A nanosheet of BiSbTe3 (in-plane εxx = εyy = +1.5%) was studied in PBE+D3(BJ), where its ionization potential equals 5.16 eV.